DFT results

GGA-PBEsol run on otherwise hydrogen-terminated Si(111) surface, band of the symmetric P-H stretch of PH2 bonded to Si (one mode per cell) at the reacting site after the step PH3(g) → PH2* + H* (at two neighbouring top atoms (bare Si and bare Si)), 1.2 nm² surface cell (remark: the product may have lower forms) finished: harmonic wavenumber = 2290 cm-1